Calculated properties

Q: What does r2SCAN+rVV10 give for HfO2 in the polar orthorhombic Pca2_1 structure with La replacing 12.5% and Si replacing 6.25% of the cations, charge-balanced by vacancies on 3.12% of the O sites (fully relaxed Hf26La4Si2O62 supercell, one special quasi-random structure)?
A: The CN_eff(O) is 2.9 and the mean O bond length is 2.071 Å.

Task: estimate the r²SCAN result for a Ge–Ge defect pair (GeZr–GeZr) in m-ZrO2 (in the q = -2 charge state) (remark: such values missed their lab check).
Answer: initial-state chemical shift of the oxygen 1s binding energy for one atom 1.3 Å from the centre of the defect, referenced to the perfect lattice -0.41 eV, initial-state chemical shift of the oxygen 1s binding energy for one atom 2.0 Å from the centre of the defect, referenced to the perfect lattice -0.02 eV, initial-state chemical shift of the oxygen 1s binding energy for one atom 2.3 Å from the centre of the defect, referenced to the perfect lattice -0.18 eV, initial-state chemical shift of the oxygen 1s binding energy for one atom 2.4 Å from the centre of the defect, referenced to the perfect lattice -0.21 eV, initial-state chemical shift of the oxygen 1s binding energy for one atom 2.9 Å from the centre of the defect, referenced to the perfect lattice -0.39 eV and initial-state chemical shift of the oxygen 1s binding energy for one atom 3.0 Å from the centre of the defect, referenced to the perfect lattice -0.05 eV